HCl on Cl-precovered Mo(110) (8.9 Cl/nm²), 1.12 nm² cell
functional: RPBE//rev-vdW-DF2
remark: the same calculation in rev-vdW-DF2 missed its lab check on clean surfaces; an adsorbed state may be short-lived; it binds differently on the clean surface
change in adsorption energy relative to the clean surface (positive = weaker binding): 0.02 eV

Ni(CO)4 adsorbed on the C2H5-precovered (2.1 nm⁻²), Al/Ni-terminated NiAl(110) surface, 0.94 nm² cell
functional: optB88-vdW//rev-vdW-DF2
remark: the same calculation in rev-vdW-DF2 missed its lab check on clean surfaces; an adsorbed state may be short-lived; it binds differently on the clean surface
change in adsorption energy relative to the clean surface (positive = weaker binding): -0.98 eV

(CH3)3CNH2 on NH/Rh(111) at a precoverage of 7.9 NH/nm², 1.01 nm² cell
functional: r2SCAN+rVV10//rev-vdW-DF2
remark: the same calculation in rev-vdW-DF2 missed its lab check on clean surfaces; the slab's lower magnetic state isn't used; it binds differently on the clean surface
change in adsorption energy relative to the clean surface (positive = weaker binding): 1.02 eV

Ru(CH2C(CH)CH2) adsorbed on Ru(0001) precovered with 11.8 O per nm², 1.02 nm² cell
functional: optB88-vdW//rev-vdW-DF2
remark: the same calculation in rev-vdW-DF2 missed its lab check on clean surfaces; it binds differently on the clean surface
change in adsorption energy relative to the clean surface (positive = weaker binding): 2.13 eV

N2H4 on the methylcyclopentadienyl-modified Ir(111) slab (initial MeCp surface density 1.2 per nm²), 1.61 nm² cell
functional: RPBE//rev-vdW-DF2
remark: the same calculation in rev-vdW-DF2 missed its lab check on clean surfaces; the clean surface's cell may differ in width
change in adsorption energy relative to the clean surface (positive = weaker binding): 0.09 eV

Si2H6 on the Ni/Si-terminated NiSi(111) surface at an initial Si adatom coverage of 2.6 nm⁻², 1.16 nm² cell
functional: rev-vdW-DF2
remark: this method missed its lab check on clean surfaces; an adsorbed state may be short-lived; it binds differently on the clean surface
change in adsorption energy relative to the clean surface (positive = weaker binding): 0.07 eV

N2 on the Co/Si-terminated CoSi(100) surface at an initial Si adatom coverage of 15.4 nm⁻², 1.17 nm² cell
functional: rev-vdW-DF2
remark: this method missed its lab check on clean surfaces; it binds differently on the clean surface
change in adsorption energy relative to the clean surface (positive = weaker binding): 0.87 eV

Al(CH3CH(CH2)CH3)3 adsorbed on Al-terminated θ-CuAl2(001) precovered with 1.6 acac per nm², 1.83 nm² cell, acac: acetylacetonate
functional: rev-vdW-DF2
remark: this method missed its lab check on clean surfaces; an adsorbed state may be short-lived
change in adsorption energy relative to the clean surface (positive = weaker binding): 0.37 eV